Simulation summary

r2SCAN gives antipolar o-Hf0.5Zr0.5O2 (Pbca) with Sn substituted at 6.25% of the cation sites (Hf15Zr15Sn2O64 SQS supercell, one configuration, matched to the polar phase's (111) plane at 0% biaxial strain, own lowest-energy orientation) (remark: not checked against measurements) a short lattice constant of the pseudocubic cell of 5.033 Å, a bpc (apc ≤ bpc ≤ cpc) of 5.082 Å and a longest pseudocubic lattice parameter of 5.257 Å.

HSE06 predicts that a Si_Ga-V_P pair in Ga1 P1 (charge -1, spin 1/2, about C1 symmetry, nucleus: P with 4 Ga at 2.35 to 2.41 Å, 2.41 Å from the atom with the most spin) (remark: a lower, rearranged state exists; the isotropic part lacks core polarization) has an A_iso(³¹P) of 156 MHz and an axial hyperfine parameter b of phosphorus-31 (with A∥ = a + 2b) of 19.5 MHz.

RPBE predicts that diffusion of Sn within the plane of the Σ3 (112)/[1-10] symmetric tilt GB of FCC Rh (remark: the same calculation in r2SCAN missed its lab check) has a migration energy of the substitutional tin–rhodium vacancy complex along [1-10] of 1.19 eV, a migration energy of the substitutional tin–rhodium vacancy complex along [11-1] of 1.42 eV, a tin interstitial or interstitialcy migration barrier in the [1-10] direction of 0.82 eV and a tin interstitial or interstitialcy migration barrier in the [11-1] direction of 0.96 eV.

BEEF-vdW on rev-vdW-DF2 geometries gives an ordered monolayer of the phosphonic acid C6H2F5O3P (R-PO(OH)2 → RPO3H* + H*, R = pentafluorophenyl, H* on a surface anion) on unmodified GaN (10-10) surface (remark: not checked against measurements; a small difference, which magnifies errors; at one density or more, protons moved, so the layer isn't quite the equation's product) an energy change per molecule added on taking the packing density from 2.43 to 3.04 per nm² (negative if energy is released) of -5.8 eV and an energy change per molecule added on taking the packing density from 3.04 to 4.06 per nm² (negative if energy is released) of -0.5 eV.

PBEsol gives O at a vacancy of Au near Au on Al's site in Al1 Au1 in P21/m (replacing one 2e Al atom whose nearest neighbor is Au at 2.59 Å, cell with β = 92°) (remark: not checked against measurements) a formation energy relative to that of interstitial O next to a vacancy of Al, vacancy on the 2e Al site whose nearest neighbor is Au at 2.59 Å of -1.29 eV.

r²SCAN+rVV10 predicts that the band of the Si-N stretch of NH2 bonded to Si (3 modes per cell) at the reacting site before the step N-H* + SiPh(OMe)3 → N-SiPh(OMe)2* + MeOH on β-Si3N4(0001) (NH2: 6.0 nm⁻², NH: 6.0 nm⁻²) (1.5 nm² surface cell) has a mean length of the bonds involved in the stretch of 1.728 Å and a bond-parallel Cartesian force constant k∥ between the two bonded atoms of 20.2 eV/Å².

LAK on r²SCAN geometries gives an In atom (bonded to 6 O; to 7 O without the defect; 2.47 Å from the defect) at an O vacancy (charge +2; the missing O was bonded to 1 In, 1 Ga and 1 Zn; nearest metals Ga at 2.4 Å, In at 2.5 Å, Zn at 2.6 Å, Ga at 2.8 Å and Zn at 3.3 Å) in amorphous InGaZnO4 of low density (5.24 g/cm³) (remark: such values missed their lab check, which had only other elements; a learned potential made the glass) a quadrupole coupling constant C_Q of ¹¹⁵In of 236 MHz.

rev-vdW-DF2 gives Ni(CH2CHCH2)(CH2CHCH)_ad → Ni(CH2CHCH2)_ad + CH2CHCH_ad on NiSi(010) (Ni/Si-term., b < a < c) (remark: this method missed its lab check) a reaction barrier measured from the adsorbed reactant of 0.60 eV.

HSE06 on r²SCAN geometries gives an O atom (neighbours In at 2.10 Å (which has 6 O), In at 2.18 Å (6 O), In at 2.20 Å (4 O), In at 2.22 Å (6 O); 2.53 Å from the defect) at interstitial H (charge -1; as H on metal; nearest metals In at 1.8 Å, In at 2.3 Å, Ga at 2.5 Å, In at 3.2 Å and Ga at 3.5 Å) in amorphous indium gallium oxide with an atomic In:Ga ratio of 2:1 (remark: such values missed their lab check; a learned potential made the glass; usually not the lowest form at this charge) a ¹⁷O QCC (C_Q) of -1.76 MHz and a quadrupole asymmetry parameter η of 0.48.

PW6B95-D3(BJ)//ωB97X-D3(BJ) predicts that the reactant complex of the gas-phase protolysis Rh(hfac)(CO)2 + (CH3)2NNH2 → Rh(CH3N(CH3)NH)(CO)2 + Hhfac (singlet; Hhfac: hexafluoroacetylacetone (enol), hfac: hexafluoroacetylacetonate) (remark: not checked against measurements) has a relative enthalpy ΔH at 298 K (isolated reactants taken as zero) of -28.7 kJ/mol.

optB88-vdW//rev-vdW-DF2 predicts that Co(CH2CHCH2)(CO)3_ad on the mixed Co–Si termination of CoSi(100) already covered by Si adatoms at an areal density of 14.1 nm⁻² (supercell area of 1.56 nm²) (remark: the same calculation in rev-vdW-DF2 missed its lab check on clean surfaces; the surface itself rearranges) has a chemisorption or physisorption energy (negative if bound) of -1.01 eV.

r²SCAN on r²SCAN+rVV10 geometries gives a Cl atom (in Cl3Mo; bonded to Mo) of reacted MoCl5 (split into Cl3Mo (on Si) and 2 × Cl (on Si)) on p(2×2) asymmetric-dimer reconstruction of clean Si(100) (θ = 0.85 nm⁻²) (remark: other products may be lower) a ground-state partial charge on Cl from Bader analysis of -0.50 e, a Bader atomic charge q(Cl) in the core-hole final state, hole charge counted of 0.08 e and an adsorbate Bader electron gain in the core-hole state (overstates charge transfer) of 0.56.

r²SCAN+rVV10 predicts that a single Ga adatom on Hf(0001) (remark: this method missed its lab check on metal adatoms; the slab's magnetism may be an artefact) has a ΔE_ads from the free atom (negative = exothermic) of -3.631 eV.

PBEsol on r²SCAN geometries gives solute Sc atoms in N1 Ta1 in P-62m (chemical potentials bounded by the elemental phases or spontaneous vacancy formation, competing compounds not considered) (remark: the same calculation in r2SCAN missed its lab check; may not be converged with the cell's size; this route is in doubt) an equilibrium activation energy for diffusion by the Ta vacancy mechanism, relative to its most stable site (Ta-rich limit) of 7.25 eV and an equilibrium activation energy Q for diffusion via Ta vacancies in the N-rich limit, measured from its lowest-energy site of 4.56 eV.

RPBE gives a single Ir adatom at an A step (with a square microfacet) of Re(0001) an E_step − E_terrace (adatom at the lower step edge) of -1.095 eV.

optB88-vdW//rev-vdW-DF2 predicts that the dissociation of adsorbed Ni(CO)4 into adsorbed Ni(CO)3 and CO on Si-terminated NiSi2(111) with 7.8 preadsorbed Cl atoms per nm² (supercell area of 1.15 nm²) (remark: the same calculation in rev-vdW-DF2 missed its lab check on clean surfaces' barriers; no saddle was found on the path) has an E_max(proposed path) − E(adsorbed reactant) of 1.23 eV, an E_max(proposed path) − E(gas-phase reactant) of 0.81 eV and a peak energy shift ΔE_peak vs. the clean surface (proposed path, gas-referenced energies) of 0.80 eV.